Simulation summary

Task: estimate the r2SCAN+rVV10 result for CsTaI₆ (112) (C2/c, no. 15).
Answer: E_surf 0.20 J/m2

Q: What does r2SCAN+rVV10 give for rocksalt lead telluride (110) (Fm3̄m, no. 225)?
A: The E_surf is 0.44 J/m2.

Task: estimate the r2SCAN result for Ga₃GeO₆ (110) (Ia3̄, no. 206).
Answer: E_surf 0.01 J/m2

Q: What does r2SCAN give for the (102) surface of ZrTaB4 (Immm)?
A: The E_surf is 2.37 J/m2.

Q: What does r2SCAN give for MnBeB₃ (101) (P2₁/m, no. 11) (spin polarisation off)?
A: The E_surf is 2.52 J/m2.

Task: estimate the r2SCAN result for titanium dioxide (202̄1) (P3̄1m, no. 162).
Answer: E_surf 0.89 J/m2
Experiment gives TiO2 (rutile, P42/mnm) a mean surface energy of 2.2 J/m² (anhydrous surface).

Task: estimate the r2SCAN+rVV10 result for LiYCd₂Te₄ (0001) (P3̄m1, no. 164).
Answer: E_surf 0.31 J/m2

Q: What does r2SCAN give for the (110) surface of Pd3Zn4 (Immm)?
A: The E_surf is 1.25 J/m2.

Q: What does r2SCAN give for K₄ZnO₃ (101̄) (Cc, no. 9) (remark: perhaps lowered by a distortion)?
A: The E_surf is 0.33 J/m2.

Task: estimate the r2SCAN result for the (101) surface of W2B (I4/mcm).
Answer: E_surf 3.50 J/m2

Q: What does r2SCAN+U give for the (101) surface of ZnFeOF3 (P21/m)?
A: The E_surf is 0.51 J/m2.

Task: estimate the r2SCAN+rVV10 result for Sb₂SeS₂ (0001) (R3m, no. 160).
Answer: E_surf 0.16 J/m2

Q: What does PBEsol give for the (110) surface of AcMg2In (Fm-3m)?
A: The E_surf is 0.54 J/m2.

Q: What does r2SCAN+rVV10 give for the (110) surface of NaAsN2 (I-42d)?
A: The E_surf is 1.56 J/m2.

Q: What does r2SCAN give for Hf₃TiNi₂ (100) (Fd3̄m, no. 227) (spin polarisation off)?
A: The E_surf is 2.08 J/m2.

Q: What does r2SCAN give for V₂Rh₂Ge₉ (010) (Imm2, no. 44)?
A: The E_surf is 1.41 J/m2.